TASK gives interstitial H near the interface of amorphous Al2O3 on ZnO(11-20) (5.5 Å into the ZnO from interface 1, bonded to 1 O at charge +1, bonded to 3 Zn at charge -1) (remark: one site in one model; the same calculation in HSE06 missed its lab check) an ε(+1/-1) − E<sub>VBM</sub>, ZnO of 2.18 eV.